Computed values

compound, symmetry, case, functional, remark, result
Co2PdNi6, C2/m, "(001)-oriented surface, 7.1 Å thick", LDA, -, average DOS within approximately ±0.2 eV of the Fermi level 1.631 states/eV per atom; spin polarisation near the Fermi level -77.78 %; maximum spin magnetic moment on a single atom 1.682 μB
CuGa4Al, I4/mcm, "neutral Al vacancy defect (v_Al), 24-atom simulation cell", PBEsol, -, average DOS within approximately ±0.4 eV of the Fermi level 0.298 states/eV per atom
AgCuAl3, P-3m1, "(10-10)-oriented surface, 11.0 Å thick", r2SCAN, -, mean nearest-neighbour distance 2.501 Å; height difference between the highest and lowest nuclei in the film 9.805 Å; separation of the closest pair of atoms 2.436 Å
K2PbMo2O8, R-3m, -, PET-MAD-S 1.6 (machine-learned potential), -, volume per atom 16.6 Å³/atom
Hf5NbIn2, I4/mmm, "(100)-oriented surface, 6.5 Å thick", r2SCAN, -, E_surf 1.72 J/m²
Cs2Ga2P2O, C2/m, -, WC, -, ΔHf -0.96 eV/atom
In3Al2GaP6, Cm, -, GFN1-xTB (tight binding), -, volume per atom 23.8 Å³/atom
ScNbGe, -, "slab cut parallel to the (001) plane, slab thickness of about 7 Å, indexed in the ordered cell, Sc atoms nearest the surface replaced with Sb", BLYP, -, work function φ 3.53 eV
K3NbSe2Te2, Fmm2, "Bi dopant on a Te site (Bi_Te), site fraction 1/8", HSE06, -, cell length a 10.82 Å; b-axis lattice constant 12.76 Å; c-axis length 8.696 Å; mean shortest interatomic distance from the doping site 2.757 Å; lattice volume change on a per-atom basis 0.984 %
Zn8S5SeTe2, P3m1, "neutral S-on-Te antisite (site 1 of 2), 64-atom cell", HSE06, -, theoretical widest band gap in the vicinity of the Fermi level 1.118 eV; theoretical energy of the lowest unoccupied state relative to the highest occupied state 1.118 eV
WCu4Al3, P4/mmm, -, EAM (force field), doubtful: it relaxed to a cell whose proportions differ from the given one's by over 8%; without LO-TO splitting, highest-frequency Γ mode without LO–TO splitting 276 cm⁻¹
Ti4TaAl5, P4/mmm, "(110) surface, 4.0 Å film", HISS, -, average DOS within approximately ±0.2 eV of the Fermi level 0.765 states/eV per atom